| crystal | theory | remark | 0 K thermochemical limit for the reaction [eV] |
|---|---|---|---|
| gas-phase dissociative electron attachment e⁻ + RuCp(SiH3)(CO) → Ru(SiH3)(CO)⁻ + Cp | PBE0-D3(BJ)//ωB97X-D3(BJ) | not checked against measurements; a ground state's spin is unsure | 2.87 |
| IrCl⁺ + PF3⁻ channel in the electron-impact ion-pair dissociation of gas-phase IrCl(PF3) | PBE0-D3(BJ)//ωB97X-D3(BJ) | not checked against measurements | 11.72 |
| electron-induced dipolar dissociation of gaseous ReOCl3 into O⁻ and ReCl3⁺ | B2GP-PLYP-D3(BJ)//ωB97X-D3(BJ) | not checked against measurements | 13.36 |
| the gas-phase dissociative electron attachment e⁻ + Co(OH)2 → Co(OH) + OH⁻ | ωB97M-V//ωB97X-D3(BJ) | not checked against measurements; spin-contaminated | 2.55 |